Calculated properties

With LDA, we obtain for lithium fluoride (remark: doubtful) an orientationally averaged effective hole mass (harmonic average) of 2.285 m0. With GLLB-SC, we obtain for beta-lithium antimonide ([001], [110] shear strain component = +3.6%) an orientationally averaged effective hole mass (harmonic average) of 0.329 m0. Calculations on 3C-SiC (F-43m) with PBEsol+D3(BJ) yield an orientationally averaged effective hole mass (harmonic average) of 0.502 m0. Measurements on it find a hole mass of 0.45 m_e (3C). With PBE+D3, we obtain for 2H-tin disulfide (-2% biaxial strain parallel to (0001)) (remark: doubtful) an orientationally averaged effective hole mass (harmonic average) of 1.328 m0. With PBEsol, we obtain for aluminum nitride (-1% biaxial strain parallel to (0001)) (remark: doubtful) an orientationally averaged effective hole mass (harmonic average) of 0.766 m0. Calculations on rock-salt sodium bromide (Fm-3m) with rSCAN yield an orientationally averaged effective hole mass (harmonic average) of 1.041 m0. With WC, we obtain for antifluorite potassium telluride (+2% uniaxial strain parallel to [001]) (remark: doubtful) an orientationally averaged effective hole mass (harmonic average) of 6.957 m0. Calculations on lithium oxide (Fm-3m) (+1% biaxial strain parallel to (001)) with mBJ yield an orientationally averaged effective hole mass (harmonic average) of 1.764 m0. Calculations on B2AsSb (R3m) (+1.5% uniaxial strain along [0001]) with PBEsol yield an orientationally averaged effective hole mass (harmonic average) of 0.226 m0, a Voigt–Reuss–Hill shear modulus of 99.79 GPa, a Young's modulus (Voigt–Reuss–Hill average) of 231.2 GPa, a c11 of 258.5 GPa and a c12 of 48.33 GPa. With WC, we obtain for cesium auride (Pm-3m) (-2.4% biaxial strain parallel to (110)) an orientationally averaged effective hole mass (harmonic average) of 0.095 m0. Calculations on BaTe3 (P-421m) with LDA (remark: doubtful: the cells may differ in a second way, such as a distortion that only some of them made, so their differences needn't come from the stated change) yield an orientationally averaged effective hole mass (harmonic average) of 0.425 m0. Calculations on ordered ZnS0.5Te0.5 (P-4m2) with TASK yield an orientationally averaged effective hole mass (harmonic average) of 0.329 m0. Calculations on indium phosphide with PBE+D3 yield an orientationally averaged effective hole mass (harmonic average) of 0.124 m0. In experiments on it, the hole mass is 0.4 m_e (sphalerite). Calculations on HgZn2Te3 (I-4m2) with PBEsol yield an orientationally averaged effective hole mass (harmonic average) of 0.086 m0, a Voigt–Reuss–Hill shear modulus of 19.91 GPa, a Young's modulus (Voigt–Reuss–Hill average) of 52.39 GPa, a c11 of 78.25 GPa and a c12 of 24.42 GPa. Calculations on InGaAlP3 (P3m1) (+1.6% uniaxial strain along [0001]) with r2SCAN+D3(BJ) yield an orientationally averaged effective hole mass (harmonic average) of 0.277 m0, a ΔE vs. the undeformed cell of 2.524 meV atom⁻¹ and a σ_uniaxial (tensile > 0) of 2.393 GPa. With PBEsol, we obtain for Al3PAs2 (I-4m2) (lattice fixed to that of Al3PSb2) an orientationally averaged effective hole mass (harmonic average) of 0.177 m0.